{"formula": "HfTaSiGe", "sg": "Pmn21", "xc": "PBE", "formation energy from the elements [eV atom⁻¹]": -0.29}
{"formula": "AlInO3", "sg": "Pm-3m, no. 221", "xc": "PBEsol", "formation energy from the elements [eV atom⁻¹]": -1.92}
{"formula": "Ga4SeS3", "sg": "P3m1", "xc": "PBE+D3(BJ)", "formation energy from the elements [eV atom⁻¹]": -0.68}
{"formula": "Fe2CoPt", "sg": "Cmcm", "xc": "r²SCAN", "remark": "doubtful: it includes the strain energy of another functional's geometry", "formation energy from the elements [eV atom⁻¹]": -0.16}
{"formula": "Ge3SSe2", "sg": "I4/mmm, no. 139", "xc": "PET-OMat-S (machine-learned potential)", "formation energy from the elements [eV atom⁻¹]": -0.19}
{"formula": "BiCo3Cr2O8", "sg": "R-3m, no. 166", "xc": "PBE+U", "formation energy from the elements [eV atom⁻¹]": -1.49}
{"formula": "CPRe", "sg": "Pmm2, no. 25", "xc": "PBEsol", "remark": "doubtful: it includes the strain energy of another functional's geometry", "formation energy from the elements [eV atom⁻¹]": 0.71}
{"formula": "Ni2P2Y", "sg": "I4/mmm, no. 139", "xc": "SevenNet-l3i5 (machine-learned potential)", "formation energy from the elements [eV atom⁻¹]": -1.04}